Computed values

compound & system & method & remark & ΔZPE of the diffusion activation energy [eV] \\
\hline
additional S atom in a-Ta$_2$N & results from individual cells averaged & r²SCAN & not checked against measurements; a most stable site has a host atom moved to another place, and a lower one may have been missed; an unconverged hop may be higher; a learned potential made the glass & 0.00 \\